Boltzmann equation in r2SCAN gives Ca2CuCoN2 (Pmmm, orthorhombic) a share of the lattice thermal conductivity that is tunnelling between modes in r2SCAN at 300 K of 1.55 % and a mean width of the phonons, as a share of their frequency, in r2SCAN at 300 K of 1.1 %. Boltzmann equation in r2SCAN predicts that CeSc3(BO3)4 (R32, rhombohedral) has a share of the lattice thermal conductivity that is tunnelling between modes in r2SCAN at 300 K of 29.42 % and a mean width of the phonons, as a share of their frequency, in r2SCAN at 300 K of 3.6 %. Boltzmann equation in r2SCAN predicts that Na2WO4 (Fd-3m, cubic) has a share of the lattice thermal conductivity that is tunnelling between modes in r2SCAN at 300 K of 12.63 %, a ratio of the best direction's lattice thermal conductivity to the worst's at 300 K by the Boltzmann equation in r2SCAN of 1.00, a lattice thermal conductivity in its worst direction at 300 K by the Boltzmann equation in r2SCAN of 2.43 W/(m K), a mean width of the phonons, as a share of their frequency, in r2SCAN at 300 K of 3.0 % and a mean lattice thermal conductivity at 300 K by the Boltzmann equation in r2SCAN of 2.43 W/(m K). Boltzmann equation in r2SCAN predicts that Ba6ZrO8 (Fm-3m, cubic) has a share of the lattice thermal conductivity that is tunnelling between modes in r2SCAN at 300 K of 21.29 %, a ratio of the best direction's lattice thermal conductivity to the worst's at 300 K by the Boltzmann equation in r2SCAN of 1.00, a lattice thermal conductivity in its worst direction at 300 K by the Boltzmann equation in r2SCAN of 1.80 W/(m K), a mean width of the phonons, as a share of their frequency, in r2SCAN at 300 K of 6.3 % and a mean lattice thermal conductivity at 300 K by the Boltzmann equation in r2SCAN of 1.80 W/(m K). Boltzmann equation in r2SCAN predicts that Li3LuO3 (R-3) has a share of the lattice thermal conductivity that is tunnelling between modes in r2SCAN at 300 K of 10.6 %, a ratio of the best direction's lattice thermal conductivity to the worst's at 300 K by the Boltzmann equation in r2SCAN of 1.18, a lattice thermal conductivity in its worst direction at 300 K by the Boltzmann equation in r2SCAN of 4.02 W/(m K), a mean width of the phonons, as a share of their frequency, in r2SCAN at 300 K of 3.7 % and a mean lattice thermal conductivity at 300 K by the Boltzmann equation in r2SCAN of 4.52 W/(m K). Boltzmann equation in r2SCAN gives Li2EuGeS4 (I-42m, tetragonal) a share of the lattice thermal conductivity that is tunnelling between modes in r2SCAN at 300 K of 6.19 % and a mean width of the phonons, as a share of their frequency, in r2SCAN at 300 K of 2.2 %. Boltzmann equation in r2SCAN gives LuFe2ScO6 (P3, trigonal) a share of the lattice thermal conductivity that is tunnelling between modes in r2SCAN at 300 K of 9.42 % and a mean width of the phonons, as a share of their frequency, in r2SCAN at 300 K of 2.0 %. Boltzmann equation in r2SCAN gives Ba4Bi2O (I4mm) a share of the lattice thermal conductivity that is tunnelling between modes in r2SCAN at 300 K of 8.52 %, a ratio of the best direction's lattice thermal conductivity to the worst's at 300 K by the Boltzmann equation in r2SCAN of 2.08, a lattice thermal conductivity in its worst direction at 300 K by the Boltzmann equation in r2SCAN of 0.71 W/(m K), a mean width of the phonons, as a share of their frequency, in r2SCAN at 300 K of 3.7 % and a mean lattice thermal conductivity at 300 K by the Boltzmann equation in r2SCAN of 1.22 W/(m K).